When orthorhombic niobium platinum silicide (NbPtSi) (Pnma, No. 62) is calculated with r2SCAN, the G-modulus is 91 GPa and the Young's modulus E is 241 GPa.

We ran r2SCAN on NdCo2Ge2 (I4/mmm) (remark: 4f moments left out) and found that its largest local moment is 1.08 Bohr magnetons, its magnetisation μ0M is 0.00 T, its absolute value of the spin polarization at EF is 0.00 % and its E(lowest non-FM order) − E(FM) is -32 meV per magnetic atom.

When hexagonal hafnium zinc carbide (Hf₃ZnC₂) (P6₃/mmc, No. 194) is calculated with r2SCAN, the E_form is -0.8 eV atom⁻¹.

When Li3VO4 (Pmn21) is calculated with r2SCAN, the G-modulus is 36 GPa and the Young's modulus E is 93 GPa.

When cubic hafnium boride (HfB₁₂) (Fm3̄m, No. 225) is calculated with r2SCAN+rVV10, the average volume per atom is 8 Å3/atom.

We ran HSE06 on antifluorite Rb2O (Fm-3m) and found that its computed Eg is 2.7 eV.

When the (20-21) surface of HfTi3 (P63/mmc) is calculated with r2SCAN+rVV10, the work function is 4.1 eV.

We ran HSE06 on tetragonal calcium cadmium tungsten oxide (CaCdW₂O₈) (I4̄, No. 82) and found that its computed Eg is 4.7 eV.

We ran r2SCAN+rVV10 on hexagonal MgGa₅ intermetallic (P6/mmm, No. 191) and found that its magnetization M is 0.0 μ_B/atom.

We ran r2SCAN on triclinic gallium chromium tantalum fluoride (Ga₈CrTa₇F₄₈) (P1, No. 1) and found that its computed Eg is 1.6 eV.

We ran r2SCAN+rVV10 on Sr3GaP3 (Cmce) and found that its crystal elongation from the Wulff construction is 1.22, its equilibrium crystal shape (ECS) flatness is 1.04, its Wulff area ratio A_{hkl}/A_total for the dominant form is 35 %, its ⟨γ⟩_Wulff is 0.68 J m-2, its 5 nm particle formation energy is -1.038 eV atom⁻¹ and its equilibrium morphology sphericity is 0.856.

When monoclinic Cd(C₅H₃O₂N₂)(N₃) (P2₁/c, No. 14) is calculated with HSE06, the computed Eg is 3.3 eV.

When cubic MgIr₂Al intermetallic (Fm3̄m, No. 225) is calculated with RPA on RPBE's orbitals, for r2SCAN's lowest face, the RPA surface energy is 2.41 J m-2.

When orthorhombic lanthanum germanide (La₅Ge₄) (Pnma, No. 62) is calculated with r2SCAN (remark: the magnetic order is undecided), the magnetization M is 0.1 μ_B/atom.

When hexagonal Mg₃BO₆H₃ (P6₃/m, No. 176) is calculated with HSE06, the computed Eg is 5.3 eV.

We ran r2SCAN on trigonal Zr₆O₂N (P3̄1m, No. 162) and found that its γ (most stable face and termination) is 1.46 J m-2 and its work function Φ for the most stable facet and termination is 4.06 eV.

When triclinic Cu₂C₃S₃ (P1̄, No. 2) is calculated with r2SCAN, the G-modulus is 25 GPa and the Young's modulus E is 65 GPa.

When monoclinic Bi₁₆Ba₈O₄₇S (Cm, No. 8) is calculated with r2SCAN, the density ρ is 6.83 g cm⁻³, the energy above the convex hull of competing phases is 130 meV per atom and the crystal binding energy relative to isolated atoms is 4.07 eV atom⁻¹.

We ran r2SCAN, from the Fermi surface on cubic UV₂Al₂₀ intermetallic (Fd3̄m, No. 227) and found that its average plasma frequency ωp is 2.12 eV.

When the (1 1 6) face of tetragonal BaGaBi₂ intermetallic (I4/mmm, No. 139) is calculated with r2SCAN+rVV10, the surface energy σ is 0.5 J m-2.

We ran r2SCAN+rVV10 on tetragonal calcium copper phosphide (Ca₂Cu₆P₅) (I4/mmm, No. 139) and found that its G-modulus is 57 GPa and its Young's modulus E is 147 GPa.

When KAgTe (P4/nmm) is calculated with r2SCAN+rVV10, the G-modulus is 13 GPa and the Young's modulus E is 33 GPa.

When o-HfO₂ (Pca2₁, No. 29) is calculated with HSE06, the computed direct gap Eg^dir is 6.33 eV and the computed band gap with SOC is 6.05 eV. As measured, HfO2 (amorphous) has a band gap of 5.7 eV (electron energy loss spectroscopy). As measured, HfO2 (phase not stated) has a smallest direct gap of 5.9 eV.

We ran r2SCAN on monoclinic lutetium manganese sulfide (Lu₄MnS₇) (Cm, No. 8) and found that its bulk elastic modulus is 82 GPa.